Computed values

Al₄CuPt(100) surface (#97), 12.1 Å thick layer / EAM (force field) / surface energy 1.25 J/m2
CdMg₂O₃(101̄0) surface (#164), 10.6 Å thick layer / revPBE (remark: doubtful: it includes the strain energy of another functional's geometry) / surface energy 2.19 J/m2
Rh₂BaAsP(100) surface (#107), 7.9 Å thick layer / PET-MAD-S 1.6 (machine-learned potential) / surface energy 0.97 J/m2
PtCs₂H₆(110) surface (#225), 9.4 Å thick layer / PBEsol / surface energy 0.17 J/m2
rock-salt ScN (Fm-3m), (001) surface, 11.2 Å film / PW91 (remark: doubtful: it includes the strain energy of another functional's geometry) / surface energy 1.14 J/m2
ordered In₀.₂Ga₀.₈Sb(112̄0) surface (#160), 4.5 Å thick layer / r²SCAN (remark: doubtful: it includes the strain energy of another functional's geometry) / surface energy 0.41 J/m2
WMo (Cmmm), (100) surface, 7.9 Å film / EAM (force field) / surface energy 2.77 J/m2
AgCo(112̄0) surface (#187), 8.0 Å thick layer / PBEsol / surface energy 1.20 J/m2